Task: estimate the DFT (PBEsol) result for Sr2Cu4Ga3Sn [P-4m2].
Answer: density of states within about 0.4 eV of the Fermi level 0.448 states/eV per atom

Q: What does DFT (r2SCAN) give for a neutral sulfur monovacancy (v_S) (site 1 of 4) in KV₅S₈ [C2/m, No. 12] (28-atom cell) (remark: doubtful: the average over energy may be far from the value at the Fermi level itself, and can even change the other way)?
A: The density of states within about 0.4 eV of the Fermi level is 0.376 states/eV per atom and the spin polarisation near the Fermi level is 94.01 %.

Task: estimate the HSE12 result for titanium-site lithium (Li_Ti) in L12 TiPd₃ [Pm-3m, No. 221] (1 in 8) (remark: doubtful: the average over energy may be far from the value at the Fermi level itself, and can even change the other way).
Answer: density of states within about 0.4 eV of the Fermi level 0.134 states/eV per atom

Q: What does r2SCAN+D3(BJ) give for HfSnS₂Te₂ [P-3m1, No. 164] (remark: doubtful)?
A: The density of states within about 0.4 eV of the Fermi level is 0.182 states/eV per atom.

Task: estimate the BLYP result for TiIrAl₃ [Pm-3m, No. 221].
Answer: density of states within about 0.4 eV of the Fermi level 0.844 states/eV per atom, spin polarisation near the Fermi level 25.03 % and largest spin moment on one atom 0.545 μB

Task: estimate the revTPSS result for LaPd₃RhHg [R3m, No. 160].
Answer: density of states within about 0.4 eV of the Fermi level 0.714 states/eV per atom and energy of mixing from LaPd4Hg and LaRh4Hg in the F-43m structure 25.75 meV/atom

Task: estimate the MVS result for fluorine-site chlorine (Cl_F) in barium hexafluoridorhodate(IV) (BaRhF₆) [R-3m, No. 166] (1 in 18) (remark: doubtful: the cells may differ in a second way, such as a distortion that only some of them made, so their differences needn't come from the stated change).
Answer: density of states within about 0.4 eV of the Fermi level 0.476 states/eV per atom and spin polarisation near the Fermi level -88.15 %

Q: What does SCAN give for NbSn₂PtTe₄Se₄ [P2/m, No. 10]?
A: The density of states within about 0.4 eV of the Fermi level is 0.449 states/eV per atom.

Q: What does DFT (r2SCAN) give for Ga3Fe5N [I4mm]?
A: The density of states within about 0.4 eV of the Fermi level is 0.671 states/eV per atom, the spin polarisation near the Fermi level is -39.38 % and the largest spin moment on one atom is 2.240 μB.

Q: What does DFT (r2SCAN) give for silicon-site indium (In_Si) in ThSiSe [I4/mmm, No. 139] (1 in 10) (remark: doubtful)?
A: The density of states within about 0.4 eV of the Fermi level is 0.256 states/eV per atom.

Task: estimate the vdW-DF2 result for a neutral zirconium monovacancy (V_Zr) in ordered Hf₀.₅Zr₀.₅AuGe₂ [P4mm, No. 99] (32-atom cell).
Answer: density of states within about 0.4 eV of the Fermi level 0.459 states/eV per atom

Q: What does DFT (r2SCAN) give for a neutral gallium monovacancy (V_Ga) (8-fold site) in MnCo₄Ga₃ [Pmmm, No. 47] (32-atom cell)?
A: The density of states within about 0.4 eV of the Fermi level is 0.612 states/eV per atom, the spin polarisation near the Fermi level is -20.78 %, the net spin moment of the cell is 30.13 μB and the largest spin moment on one atom is 3.408 μB.

Q: What does r2SCAN+rVV10 give for TaW₃Se₈ [P-6m2, No. 187]?
A: The density of states within about 0.4 eV of the Fermi level is 0.220 states/eV per atom.

Q: What does hybrid DFT (HSE06) give for Zn substituting for Pd (next to 2 Mo and 10 Pd) in MoPd7 [Fmmm] (1 in 28)?
A: The density of states within about 0.4 eV of the Fermi level is 0.609 states/eV per atom.

Q: What does r2SCAN+rVV10 give for neutral oxygen at an interstitial site (Oᵢ) in MgYPd₅P₂ [P4/mmm, No. 123] (36-atom cell)?
A: The density of states within about 0.4 eV of the Fermi level is 0.267 states/eV per atom.

Task: estimate the HISS result for nitrogen-site phosphorus (P_N) in Ta₅MoN₆ [P-6, No. 174] (5.56% P).
Answer: density of states within about 0.4 eV of the Fermi level 0.192 states/eV per atom

Task: estimate the r2SCAN+D3(BJ)-ATM result for oxygen-site fluorine (F_O) (next to 1 Nb and 2 Ru) in RuNbO₄ [P-42₁m, No. 113] (1 in 16).
Answer: density of states within about 0.4 eV of the Fermi level 0.334 states/eV per atom

Q: What does DFT (LDA) give for Cu12AlSn3 [P-6m2]?
A: The density of states within about 0.4 eV of the Fermi level is 0.293 states/eV per atom.

Q: What does DFT (r2SCAN) give for Cu₃NiTeSe₃ [R3m, No. 160]?
A: The density of states within about 0.4 eV of the Fermi level is 0.752 states/eV per atom, the shear modulus (Hill average) is 13.38 GPa, the Young's modulus (Hill average) is 35.13 GPa, the energy of mixing from Cu3NiTe4 and Cu3NiSe4 in the P-43m structure is -6.737 meV/atom, the Poisson's ratio (Hill average) is 0.312 and the longitudinal speed of sound in a polycrystal is 2.858 km/s.

Q: What does DFT (PBEsol) give for DyCu4Al8 [C2/m]?
A: The density of states within about 0.4 eV of the Fermi level is 0.595 states/eV per atom, the spin polarisation near the Fermi level is -57.98 % and the largest spin moment on one atom is 4.565 μB.

Task: estimate the hybrid DFT (HSE06) result for CoPd [P3m1, No. 156] (remark: doubtful: the cells may be in different spin or electronic states, so their differences needn't come from the stated change).
Answer: density of states within about 0.4 eV of the Fermi level 0.441 states/eV per atom and spin polarisation near the Fermi level -41.24 %

Q: What does DFT (PBEsol) give for titanium-site hafnium (Hf_Ti) (site 2 of 4) in Ti₄CrCN₄ [R3m, No. 160] (1 in 16)?
A: The density of states within about 0.4 eV of the Fermi level is 0.391 states/eV per atom, the spin polarisation near the Fermi level is 4.71 %, the net spin moment of the cell is 8.571 μB and the largest spin moment on one atom is 2.005 μB.

Task: estimate the HSE12s result for a neutral tantalum monovacancy (V_Ta) (next to 4 Nb and 4 Ta) in Ta₄Nb₃ [R-3m, No. 166] (28-atom cell).
Answer: density of states within about 0.4 eV of the Fermi level 1.051 states/eV per atom

Q: What does DFT (PBEsol) give for Ta₃Mo₅ [Cmmm, No. 65]?
A: The density of states within about 0.4 eV of the Fermi level is 0.559 states/eV per atom.

Q: What does DFT (r2SCAN) give for V₃Rh₅ [Amm2, No. 38]?
A: The density of states within about 0.4 eV of the Fermi level is 0.965 states/eV per atom, the shear modulus (Hill average) is 113.3 GPa, the Young's modulus (Hill average) is 297.0 GPa, the Poisson's ratio (Hill average) is 0.310, the longitudinal speed of sound in a polycrystal is 6.319 km/s and the transverse speed of sound in a polycrystal is 3.313 km/s.

Task: estimate the hybrid DFT (HSE06) result for Ba₆Mg₂In [Fmmm, No. 69].
Answer: density of states within about 0.4 eV of the Fermi level 0.870 states/eV per atom

Task: estimate the DFT (PBEsol) result for Ag substituting for Cu in Ca4Cu [P-1] (1 in 6).
Answer: density of states within about 0.4 eV of the Fermi level 1.006 states/eV per atom

Task: estimate the DFT (r2SCAN) result for Ba substituting for La in Mg10LaPd2 [Fmmm] (1 in 4).
Answer: density of states within about 0.4 eV of the Fermi level 0.484 states/eV per atom

Task: estimate the r2SCAN+SOC result for Hf₄SiP [P4/mcc, No. 124].
Answer: density of states within about 0.4 eV of the Fermi level 0.364 states/eV per atom

Q: What does hybrid DFT (HSE06) give for LaTiPO [P4/nmm]?
A: The density of states within about 0.4 eV of the Fermi level is 0.333 states/eV per atom.

Q: What does HISS give for UReB₃ [P6₃/mmc, No. 194]?
A: The density of states within about 0.4 eV of the Fermi level is 0.145 states/eV per atom.

Task: estimate the r2SCAN+rVV10 result for Fe₄Pt₃Co [P-1, No. 2].
Answer: density of states within about 0.4 eV of the Fermi level 0.616 states/eV per atom, spin polarisation near the Fermi level -61.99 % and largest spin moment on one atom 3.309 μB